Calculated properties

Task: estimate the r²SCAN ΔSCF on r²SCAN+rVV10 geometries result for a surface Ge atom (bonded to 2 Si and Ge, and to I of the adsorbate; 2.1 Å below the adsorbate-free surface's top heavy atom) beside reacted SiH2I2 (split into ClH2ISi (with Cl from the slab, with no bond to the surface) and I (on Ge)) on Cl/Si₀.₅Ge₀.₅(100)-(2×1) with two Cl per dimer, one on each atom (surface concentration Γ = 0.82 nm⁻²) (remark: its lab check passed, but had no case like this; one random arrangement of the alloy; a 3p hole stands in for the 3d one; other products may be lower).
Answer: Ge 3d5/2 core-level binding energy (CLBE, from the surface's pre-adsorption vacuum level, aligned to one measured peak) 35.35 eV, Ge 3d5/2 binding energy shift relative to the substrate peak 0.36 eV, initial-state Ge 3d5/2 chemical shift referenced to the substrate signal 0.24 eV and core-hole screening contribution to the Ge 3d5/2 BE shift relative to the substrate signal 0.12 eV

Task: estimate the HSE06 ΔSCF on r²SCAN+rVV10 geometries result for a surface Ge atom (bonded to 3 Ge, and to F of the adsorbate; 0.4 Å below the adsorbate-free surface's top heavy atom) beside reacted SF4 (split into F2S (on Ge) and 2 × F (on Ge)) on bare Ge(100), with buckled dimers (p(2×2)) (coverage 0.78 per nm²) (remark: its lab check passed, but had no case like this; a 3p hole stands in for the 3d one; other products may be lower).
Answer: Ge 3d5/2 core-level binding energy (CLBE, from the surface's pre-adsorption vacuum level, aligned to one measured peak) 34.19 eV and Ge 3d5/2 binding energy shift relative to the substrate peak 0.37 eV